Simulation summary

HISS run on 4H-silicon carbide, N–O complex (N_C–O_C), hk configuration on the C sublattice, M = 1 μB (q = 0) and 0 μB (q = -1), metastable geometry in the 0 charge state (remark: one charge is never the lowest (negative U); it has rearranged away from the named sites; one vibration describes it poorly; such values missed their lab check) finished: Huang Rhys factor (charge 0, from the geometry of charge -1) = 14, effective phonon energy (charge 0, along the 0/-1 configuration coordinate) = 43 meV, effective phonon energy (charge -1, along the 0/-1 configuration coordinate) = 37 meV, emission width at 0 K (hole capture at charge -1) = 0.32 eV
r2SCAN run on monoclinic IGZO (InGaZnO4) [P2/m], Al–O complex (Al_Zn–O_i), cation-ordered structure, total magnetic moment 0 μB for q = +1 and 1 μB for q = 0, metastable configuration at q = +1 (remark: a lower electronic state was found; one charge is never the lowest (negative U); one vibration describes it poorly; such values missed their lab check) finished: Huang Rhys factor (charge +1, from the geometry of charge 0) = 46, effective phonon energy (charge +1, along the +1/0 configuration coordinate) = 32 meV, effective phonon energy (charge 0, along the +1/0 configuration coordinate) = 31 meV
r2SCAN run on wurtzite zinc(II) oxide [P6_3mc], P on the O site (P_O), M_tot = 0 μ_B at q = +7, M_tot = 1 μ_B at q = +6 (remark: it has rearranged away from the named sites; the same atoms are lower as another defect; an unsure charge correction; one vibration describes it poorly; one charge would lose its carrier to a band; from an extrapolated curve; such values missed their lab check) finished: Huang Rhys factor (charge +6, from the geometry of charge +7) = 41
r2SCAN run on wurtzite gallium(III) nitride [P6_3mc], F–H complex (F_N–H_i), M_tot = 0 μ_B at q = +3, M_tot = 1 μ_B at q = +2 (remark: one charge is never the lowest (negative U); the pair isn't bound at some charges; one vibration describes it poorly; from an extrapolated curve; such values missed their lab check) finished: Huang Rhys factor (charge +2, from the geometry of charge +3) = 31
r2SCAN run on α-Al2O3 [R-3c], W on Al's site, net spin 1 μB at charge -2 and 0 μB at charge -3 (remark: one charge is never the lowest (negative U); one vibration describes it poorly; a lower state was found; such values missed their lab check) finished: Huang Rhys factor (charge -2, from the geometry of charge -3) = 39, effective phonon energy (charge -2, along the -2/-3 configuration coordinate) = 36 meV, Huang Rhys factor (charge -3, from the geometry of charge -2) = 35, effective phonon energy (charge -3, along the -2/-3 configuration coordinate) = 37 meV, emission width at 0 K (hole capture at charge -3) = 0.57 eV
HISS run on anatase (titania), N on the O site (N_O), μ_tot(q = +2) = 1 μB, μ_tot(q = +1) = 0 μB, q = +1 in a metastable atomic configuration (remark: one charge is never the lowest (negative U); it has rearranged away from the named sites; a lower electronic state was found; one vibration describes it poorly; such values missed their lab check) finished: Huang Rhys factor (charge +2, from the geometry of charge +1) = 58, effective phonon energy (charge +2, along the +2/+1 configuration coordinate) = 23 meV, Huang Rhys factor (charge +1, from the geometry of charge +2) = 36, effective phonon energy (charge +1, along the +2/+1 configuration coordinate) = 37 meV
HSE06 run on quartz (silicon dioxide) [P3_221], F–Hf complex (F_O–Hf_Si), μ_tot(q = +1) = 0 μB, μ_tot(q = 0) = 1 μB, q = 0 in a metastable atomic configuration (remark: it has rearranged away from the named sites; one charge is never the lowest (negative U); one vibration describes it poorly; such values missed their lab check) finished: Huang Rhys factor (charge +1, from the geometry of charge 0) = 81, effective phonon energy (charge +1, along the +1/0 configuration coordinate) = 21 meV, effective phonon energy (charge 0, along the +1/0 configuration coordinate) = 14 meV, emission width at 0 K (hole capture at charge 0) = 0.50 eV
HISS run on beta-gallia, P on the O site (P_O), O site in a shell of 3 Ga, mean radius 1.91 Å, charge states +3 and +2 with net moments of 0 μB and 1 μB respectively, the +3 state being metastable (remark: it has rearranged away from the named sites; one charge is never the lowest (negative U); one vibration describes it poorly; such values missed their lab check) finished: Huang Rhys factor (charge +3, from the geometry of charge +2) = 38, effective phonon energy (charge +3, along the +3/+2 configuration coordinate) = 70 meV, effective phonon energy (charge +2, along the +3/+2 configuration coordinate) = 37 meV